## H6 Li1 Na1 Si1 (space group F-43m, No. 216), +1% [111] uniaxial strain, lateral dimensions fixed
PBE results
remark: without LO-TO splitting
ω_max(Γ): 1888 cm⁻¹